Computed values

[PET-OMat-S (machine-learned potential)] Sc2AgCu (space group Cmcm): energy of formation = -0.3 eV per atom